Calculated properties

The reaction O-H* + MoCp2H2 → O-MoH2(C5H5)* + CpH (MoCp2H2 = bis(cyclopentadienyl)dihydridomolybdenum) on methylated amorphous SiO₂ as a model for SiOCH, with 2.8 Si–CH₃ nm⁻² and 1.4 OH nm⁻² (surface cell area 1.45 nm², p = 10 Pa) was studied in transition-state theory on HSE06-D3(BJ)//r²SCAN+rVV10 (remark: r2SCAN+rVV10 missed its lab check on sticking probabilities; one patch of a glass that a learned potential made; the slab may have a lower form), where its Arrhenius activation energy of the reaction from the adsorbed state at 250 °C equals 1.95 eV, its log10 of the first-order rate constant for reaction of the adsorbed species, in s⁻¹, at 250 °C equals -7.2, its log10 kr (reverse reaction, kr in s⁻¹) at 250 °C equals 2.7 and its log10 of the reaction probability per impingement at T = 250 °C equals -15.8. Within transition-state theory on ωB97M-V//r²SCAN+rVV10, the reaction O-H* + RuCp2 → O-Ru(C5H5)* + CpH (RuCp2 = bis(cyclopentadienyl)ruthenium) on amorphous Al2O3 with 7.2 OH per nm² (1.11 nm² cell, gas at 10 Pa) (remark: r2SCAN+rVV10 missed its lab check on sticking probabilities; one patch of a glass that a learned potential made; the slab has a lower form) is found to have an Arrhenius activation energy of the reaction from the adsorbed state at 250 °C of 2.33 eV, a log10 of the first-order rate constant for reaction of the adsorbed species, in s⁻¹, at 250 °C of -10.6, a log10 kr (reverse reaction, kr in s⁻¹) at 250 °C of 8.0 and a log10 of the reaction probability per impingement at T = 250 °C of -18.8. The reaction HfCp(NMe2)3 → C11H22HfN3* + H* (by C-H scission; HfCp(NMe2)3 = (cyclopentadienyl)tris(dimethylamido)hafnium) at a full inhibitor layer of butanal (bound by butanal → C4H7O* + ½ H2; 3.8 per nm²), less one molecule per cell, on clean Ru(0001) (surface cell area 1.57 nm², p = 10 Pa) was studied in transition-state theory on r²SCAN+rVV10 (remark: not checked against measurements; with estimated vibrations), where its Arrhenius activation energy of the reaction from the adsorbed state at 250 °C equals 0.22 eV, its log10 of the prefactor of the reaction from the adsorbed state in s⁻¹ at 250 °C equals 8.4, its log10 of the first-order rate constant for reaction of the adsorbed species, in s⁻¹, at 250 °C equals 6.2, its log10 kr (reverse reaction, kr in s⁻¹) at 250 °C equals 7.3 and its log10 of the reaction probability per impingement at T = 250 °C equals -4.7. Within transition-state theory on rev-vdW-DF2//r²SCAN+rVV10, the reaction [CH3O3S]* + HfCl4 → Cl* + [CH3O3S]HfCl3 at a full inhibitor layer of methanesulfonic acid (bound by MeSO3H + NH2* → CH3SO3* + NH3; 3.4 per nm²) on amorphous Si₃N₄ with surface densities of 4.3 NH₂ and 4.3 NH per nm² (surface cell area 1.16 nm², p = 10 Pa) (remark: not checked against measurements; from a constrained structure, not a true saddle; its edge-sharing tetrahedra may be unusually reactive; one patch of a glass that a learned potential made; the slab has a lower form; with estimated vibrations) is found to have an Arrhenius activation energy of the reaction from the adsorbed state at 250 °C of 1.93 eV, a log10 of the first-order rate constant for reaction of the adsorbed species, in s⁻¹, at 250 °C of -5.5, a log10 kr (reverse reaction, kr in s⁻¹) at 250 °C of 1.5 and a log10 of the reaction probability per impingement at T = 250 °C of -12.4. Within transition-state theory on rev-vdW-DF2//r²SCAN+rVV10, the reaction HfCl4 → HfCl3* + Cl* at a full inhibitor layer of methanesulfonic acid (bound by MeSO3H → CH3SO3* + ½ H2; 6.1 per nm²) on clean W(110) (surface cell area 1.48 nm², p = 10 Pa) (remark: not checked against measurements; an inhibitor lifts off the surface, over an unknown barrier; from a constrained structure, not a true saddle; includes a rearrangement of the surface; the inhibitors move aside, over an unknown barrier; with estimated vibrations) is found to have an Arrhenius activation energy of the reaction from the adsorbed state at 250 °C of 0.50 eV, a log10 of the first-order rate constant for reaction of the adsorbed species, in s⁻¹, at 250 °C of 8.3 and a log10 of the forward rate per site in s⁻¹ at 250 °C, ignoring the reverse reaction of 2.4. Within transition-state theory on HSE06-D3(BJ)//r²SCAN+rVV10, the reaction O-H* + Hf(MeCp)2Me2 → O-Hf(MeCp)2Me* + CH4 (Hf(MeCp)2Me2 = dimethylbis(methylcyclopentadienyl)hafnium) on amorphous HfO₂ with 6.7 OH/nm² (surface cell area 1.19 nm², p = 10 Pa) (remark: r2SCAN+rVV10 missed its lab check on sticking probabilities; a higher saddle may lie on the way; an approximate top, which may be no true saddle; crowded by its periodic images; one patch of a glass that a learned potential made) is found to have an Arrhenius activation energy of the reaction from the adsorbed state at 250 °C of 1.02 eV and a log10 of the first-order rate constant for reaction of the adsorbed species, in s⁻¹, at 250 °C of 1.2. The reaction RuO4 → RuO3* + O* at a full inhibitor layer of ethanol (bound by EtOH → C2H5O* + ½ H2; 4.7 per nm²), less one molecule per cell, on clean Cu(111) (surface cell area 1.48 nm², p = 10 Pa) was studied in transition-state theory on r²SCAN+rVV10 (remark: not checked against measurements; an unconfirmed saddle; the inhibitors move aside, over an unknown barrier; with estimated vibrations), where its Arrhenius activation energy of the reaction from the adsorbed state at 250 °C equals 0.62 eV, its log10 of the prefactor of the reaction from the adsorbed state in s⁻¹ at 250 °C equals 13.2, its log10 of the first-order rate constant for reaction of the adsorbed species, in s⁻¹, at 250 °C equals 7.3, its log10 kr (reverse reaction, kr in s⁻¹) at 250 °C equals 8.5 and its log10 of the forward rate per site in s⁻¹ at 250 °C, ignoring the reverse reaction equals 4.3. Within transition-state theory on rev-vdW-DF2//r²SCAN+rVV10, the reaction Ru(EtCp)2 → C14H17Ru* + H* (by C-H scission; Ru(EtCp)2 = bis(ethylcyclopentadienyl)ruthenium) at a full inhibitor layer of acetylacetone (enol) (bound by Hacac → C5H7O2* + ½ H2; 3.3 per nm²) on clean Mo(110) (surface cell area 1.54 nm², p = 10 Pa) (remark: not checked against measurements; with estimated vibrations) is found to have an Arrhenius activation energy of the reaction from the adsorbed state at 250 °C of 2.37 eV, a log10 of the first-order rate constant for reaction of the adsorbed species, in s⁻¹, at 250 °C of -9.9, a log10 kr (reverse reaction, kr in s⁻¹) at 250 °C of 5.6 and a log10 of the reaction probability per impingement at T = 250 °C of -23.7. The reaction Si-H* + HfCp2Me2 → Si-Hf(C5H5)2Me* + CH4 (HfCp2Me2 = bis(cyclopentadienyl)dimethylhafnium) on Si(100)-(2×1), with one H on each dimer atom (1.18 nm² cell, gas at 10 Pa) was studied in transition-state theory on optB88-vdW//r²SCAN+rVV10 (remark: r2SCAN+rVV10 missed its lab check on sticking probabilities), where its Arrhenius activation energy of the reaction from the adsorbed state at 250 °C equals 0.98 eV, its log10 of the first-order rate constant for reaction of the adsorbed species, in s⁻¹, at 250 °C equals 1.9, its log10 kr (reverse reaction, kr in s⁻¹) at 250 °C equals -5.9 and its log10 of the reaction probability per impingement at T = 250 °C equals -9.7. Within transition-state theory on r²SCAN+rVV10, the reaction Ru(EtCp)2 → C14H17Ru* + H* (by C-H scission, on the surface's metal atoms; Ru(EtCp)2 = bis(ethylcyclopentadienyl)ruthenium) on clean TiN(100) (surface cell area 1.16 nm², p = 10 Pa) (remark: this method missed its lab check on sticking probabilities; crowded by its periodic images; its electronic state is in doubt) is found to have an Arrhenius activation energy of the reaction from the adsorbed state at 250 °C of 1.24 eV, a log10 of the prefactor of the reaction from the adsorbed state in s⁻¹ at 250 °C of 13.2 and a log10 of the first-order rate constant for reaction of the adsorbed species, in s⁻¹, at 250 °C of 1.2.